1. product complex of the gas-phase protolysis Ru(MeCp)2 + HI → Ru(MeCp)I + MeCpH, singlet; MeCpH: 1-methylcyclopentadiene: ωB97X-D3(BJ) r(H–C) for the bond made in the reaction 1.09 Å, MBO of the H–C bond that forms in the reaction 0.94
2. transition state of the gas-phase protolysis TaH3Cp2 + CH3SH → TaH3(CH3S)Cp + CpH, reaction path with spin multiplicity 1: ωB97X-D3(BJ) H-C distance (forming bond) 1.33 Å, Mayer bond order of the forming H-C bond 0.49